HfNb4Si2Sb in C2/m; DFT (r2SCAN); density 8.69 g/cm³; energy above competing phases 57 meV/atom; cohesive energy 6.11 eV/atom; states at Fermi level 0.55 per eV per atom
monoclinic Mg3RuI8 in P2/m; HSE06+D3; net moment 0.00 μB per atom